Calculated properties

SrRu4Sn6 in I-42m, 119Sn Mössbauer spectrum
functional: r2SCAN
mean isomer shift against CaSnO3 or SnO2: 1.94 mm/s